First-principles data

LAK on r2SCAN geometries predicts that SnO2:Zr (P42/mnm, 6.25% of the Sn sublattice, [Zr] = 1.7×10²¹ cm⁻³) (periodically repeated neutral dopants, lattice constants fixed at the undoped r2SCAN values, no SOC) (remark: not checked against measurements) has a mean energy of the lowest Zr d level in the conduction band (above the valence band edge) of 4.65 eV, a bottom of the lowest Zr d level in the conduction band (above the valence band edge) of 4.34 eV, a top of the lowest Zr d level in the conduction band (above the valence band edge) of 4.72 eV, a filling of the lowest Zr d level in the conduction band of 0.0 % and a share on Zr of the lowest Zr d level in the conduction band of 61 %.
r2SCAN-D4/SMD//B3LYP-D4 predicts that Si–H bond oxidation in Si(OH)F2-H by aqueous HO2⁻ (extra explicit H2O: 3, etchant: 1 mol/L, reaction type: multistep oxidation) (remark: this method missed its lab check) has a Gibbs energy barrier at 25 °C (largest rise from the reactants or any minimum reached first, even off the path) of 65.9 kJ/mol and a log10 of the Eyring rate per bond in s⁻¹ (25 °C, 1 mol/L of etchant) of 1.3.
ωB97M-V//ωB97X-D3(BJ) predicts that the fragmentation of gaseous CrOBr3⁺ to CrBr3⁺ and a neutral O atom (remark: not checked against measurements; unsure, as CCSD(T) disagrees; the double hybrid and the other functionals disagree; a ground state's spin is unsure; spin-contaminated) has a dissociation energy at 0 K of 3.75 eV.
rev-vdW-DF2//r2SCAN+rVV10 gives the reaction [C4H12NSi]H* + MoCl5 → [C4H12NSi]MoCl4* + HCl at a full inhibitor layer of bis(dimethylamino)dimethylsilane (bound by SiMe2(NMe2)2 + 2 H* → SiC4H13N* + C2H7N; 2.0 per nm²) on amorphous WO3, OH coverage 4.1 nm⁻² (native WOx model) (in-plane cell area 1.46 nm²) (remark: not checked against measurements; a product has no bond to the surface, and might desorb; one patch of a glass that a learned potential made; other bonds change too; the reference layer relaxed to a lower form) a reaction energy (from the separated reactants to the adsorbed products) of -1.07 eV and a reaction energy (from the separated reactants to the separated products) of -0.62 eV.
CCSD(T)//ωB97X-D3(BJ) gives the gas-phase ion-pair formation e⁻ + RuF5 → RuF4⁺ + F⁻ + e⁻ (remark: not checked against measurements; some of this molecule's thresholds have a large triples correction; a ground state's spin is unsure) a thermochemical threshold energy at 0 K of 10.89 eV.
RPBE on rescaled rev-vdW-DF2 geometries predicts that N absorbed interstitially just under the (110) surface of Rh (1.6 × 10¹⁴ N atoms/cm², most stable position in the 2.15–4.3 Å depth range) (remark: the same calculation in rev-vdW-DF2 missed its lab check on pure metals) has an absorption energy (N taken from gaseous NH3 minus 3/2 H2, negative if exothermic) of 2.91 eV and an energy relative to N on the surface of 2.04 eV.
B3LYP-D4/C-PCM gives the second transition state in the aqueous cleavage of the Si-O bond of SiF-O at a corner of the cage Si4O6, whose other corners bear H (a cluster model of SiO2) by HF2⁻ (3 further explicit waters, etchant at 1 mol/L, associative path; at this point: Si-F forms and H transfer) a Si-O distance (bond to the leaving group) of 1.774 Å, a magnitude of the imaginary frequency of 39 cm-1, a Si-F distance (forming bond) of 2.849 Å and an angle between the forming bond and the bond to the leaving group of 84 degrees.
r2SCAN ΔSCF on r2SCAN+rVV10 geometries gives a C atom (in CH3; bonded to 3 H, and to 3 W of the surface; one of 2 alike) of reacted InMe3 (split into CH3In (on W) and 2 × CH3 (on W)) on clean (110) surface of tungsten (adsorbed at a surface density of 0.88 × 10¹⁴ per cm²) (remark: its lab check passed, but had no case like this; other products may be lower) a core-level C 1s binding energy (from the Fermi level, calibrated to one measured line) of 284.45 eV.
DFT (r2SCAN) gives a Ga atom (with a share of the trapped electrons; neighbours O at 1.84, 1.90 and 1.99 Å; nearest metal In at 2.53 Å; 2.38 Å from the defect) at interstitial H (charge -1; as a hydroxyl; nearest metals Ga at 2.4 Å, Ga at 2.4 Å, Zn at 2.5 Å, In at 3.1 Å and In at 3.2 Å) in amorphous InGaZnO4 generated with a cooling rate of 3 K/ps (remark: such values missed their lab check; a learned potential made the glass; metals trap two of the electrons, and in HSE06 such forms are almost never as stable as charge +1; includes a lasting rearrangement of the glass) a quadrupole coupling C_Q of ⁷¹Ga of -27.9 MHz and a field-gradient asymmetry η of 0.67.
DFT (r2SCAN) predicts that Al2 Au1 [Fm-3m] (fluorite structure, (001)[100] shear, other stress components relaxed) (remark: the structure may change to another form before the highest stress) has a strain normal to the plane (at 26.2% shear strain) of -6.7 % and a strain normal to the plane (at 28% shear strain) of -7.0 %.
scalar-relativistic MP2 gives a free pair of neutral copper and palladium atoms (lowest-energy electronic solution found, head-on encounter, energy as ECM) (remark: not checked against measurements) a distance of closest approach (at 10 eV) of 1.545 Å and a distance of closest approach (at 100 eV) of 1.064 Å.
transition-state theory on rev-vdW-DF2//r2SCAN+rVV10 (no better than guessing on published processes) predicts that the initial uptake of MoCl5 after the inhibitor benzotriazole (100 Pa; a full layer wherever it stays) on bare TiN(100) versus amorphous SiO2 with 4.1 OH per nm² (precursor at 10 Pa) (remark: this method missed its lab check on sticking probabilities; first steps on ideal surfaces, not a film's selectivity; one patch of a glass that a learned potential made; the slab has a lower form; this approach missed its lab check on selectivity; uptake on SiO2 may be too low; uptake on TiN(100) may be too low) has a log10 of the uptake rate on TiN(100) over that on SiO2 (250 °C) of -39.3 and a log10 of the uptake rate on TiN(100) over that on SiO2 (400 °C) of -30.8.
r2SCAN+rVV10 predicts that RuCpEt(CO)2 adsorbed on hydroxylated monoclinic ZrO2(-111), with 4.5 bridging OH per nm² (coverage 0.75 per nm², intact) has a net Bader charge on the adsorbate of -0.01 e and a vacuum level shift on adsorption of -0.77 eV.
RPBE//rev-vdW-DF2 gives the reaction Ru(EtCp)2* → Ru(EtCp)* + (EtCp)* on Ru(0001) precovered with 1.3 (EtCp) per nm² (slab cell with a surface area of 1.59 nm²) (remark: DFT didn't follow the whole path; the reactant is unbound in this method, so this means little) an activation barrier from the adsorbed reactant of 1.54 eV.
hybrid DFT (HSE06) predicts that oxygen interstitial close to the amorphous HfO2/amorphous InGaZnO4 interface (site in a-InGaZnO4 at 1.4 Å from interface no. 1, bound to 1 O in the +2 state and to 1 Ga plus 3 Zn in the -2 state) (remark: one site in one model) has a net spin moment (charge state +1) of 1 μB, a length of the O atom's shortest bond, to O (charge state +1) of 1.293 Å, an intrinsic atomic orbital (IAO) charge of the O atom (charge state +1) of -0.25 e and a largest Hirshfeld spin of one atom, on O (charge state +1) of 0.51 μB.
DFT (r2SCAN) predicts that a vacancy of Hf in monoclinic HfO2 [P21/c] (net spin 0 μB at charge 0 and 1 μB at charge -1) (remark: a lower electronic state was found; the carrier changes its orbital on the way; one vibration describes it poorly; from an extrapolated curve; such barriers missed their lab check, and real ones can be far lower) has a classical capture barrier from the configuration-coordinate curves (electron capture at charge 0) of 0.01 eV.
RPBE on rescaled PBEsol geometries gives an atomic Se adsorbate on the (111)-oriented surface of Cu [Fm-3m] (Se at the A-type step, bound to 2 step-edge, 2 step-foot and 1 terrace Cu atoms, unreconstructed vicinal (557) surface, terrace width 12.4 Å, one Se per 7.6 Å of step length) (remark: not checked against measurements) an energy relative to its best terrace site of -0.37 eV.
TASK predicts that a V_O complex with 2 N replacing 2 neighboring O, near the a-HfO2/a-InGaZn4O7 interface (0.6 angstroms inside the InGaZn4O7 (amorphous) from interface 1) (remark: one site in one model; a metastable level in HSE06; the glass itself may hold the carrier; the defect moves or rebonds away from this site; includes a wider rearrangement of the stack; the same calculation in HSE06 missed its lab check) has a transition level above valence band of amorphous InGaZn4O7 (+2/+1) of 1.84 eV.
harmonic transition-state theory on r2SCAN+rVV10//rev-vdW-DF2 gives Al(C2H5)I(ads) → AlI(ads) + C2H5(ads) on Al-terminated theta-CuAl2(001) (remark: the same calculation in rev-vdW-DF2 missed its lab check on barriers) a log10 of the forward rate constant in s⁻¹ (200 °C) of 5.8, a log10 of the forward rate constant in s⁻¹ (300 °C) of 6.9, a log10 of the forward rate constant in s⁻¹ (400 °C) of 7.7 and a log10 of the backward rate constant in s⁻¹ (300 °C, per site at unit coverages) of 9.0.
DD-PBE0 on r2SCAN geometries predicts that interstitial Tl in amorphous SiO2 (averaged over cells with only the lowest-energy site of each counted) (remark: not checked against measurements; a learned potential made the glass; a charge between them is left out, as it didn't stay on the guest) has a transition level above valence band (+3/+1) of 1.18 eV.
r2SCAN-D4/SMD//B3LYP-D4 gives InCl2(H2O)–NH2 + H2O (aqueous In–N cleavage, InN cluster model) (pure-water hydrolysis, 3 explicit water molecules added) (remark: this method missed its lab check; the metal has fewer neighbors than in many solids, so may react far more easily than its film; the metal may hold too few waters; ωB97M-V's barriers on metals are below measured ones) a Gibbs energy barrier at 25 °C (largest rise from the reactants or any minimum reached first) of 54.3 kJ/mol and a log10 of the Eyring rate per bond in s⁻¹ (25 °C, in pure water) of 3.3.
r2SCAN ΔSCF on r2SCAN+rVV10 geometries gives a Pt atom (bonded to 8 C) of intact adsorbed Pt(MeCp)Me3 on CoSi2(111) without adsorbates, its outer trilayer consisting of one Co plane between two Si planes (adsorbed at a surface density of 0.91 × 10¹⁴ per cm²) (remark: not checked against measurements; a charge-transfer final state, so the main line may lie higher; less sure for a transition metal in a compound) a core-level Pt 4f7/2 binding-energy shift (relative to Pt bonded to 8 C in gaseous Pt(MeCp)Me3, after adding the adsorbate-free surface's work function) of -0.11 eV and a final-state (screening) part of the Pt 4f7/2 shift (relative to Pt bonded to 8 C in gaseous Pt(MeCp)Me3, after adding the adsorbate-free surface's work function) of -2.10 eV.
harmonic transition-state theory on RPBE//rev-vdW-DF2 gives the surface reaction NH2NH_ads → NH2N_ads + H_ads on HfN(100), Hf/N termination (remark: the program warned about an electronic state) a log10 of the forward rate constant in s⁻¹ (200 °C) of -6.5, a log10 of the forward rate constant in s⁻¹ (300 °C) of -3.2, a log10 of the forward rate constant in s⁻¹ (400 °C) of -0.9 and a log10 of the backward rate constant in s⁻¹ (300 °C, per site at unit coverages) of 0.9.
LAK on r2SCAN geometries gives Si3Ge (P-4m2) with B on 0.694% of the Si sites (2.5×10²⁰ cm⁻³) (ordered alloy, periodic array of neutral dopants, site beside 4 Si, at the undoped r2SCAN lattice, site symmetry -42m, no spin-orbit coupling) (remark: the same calculation in HSE06 missed its lab check; another form is close in energy, and other methods may prefer it) a calculated change in the band gap on doping (between the host-like band edges) of -0.024 eV.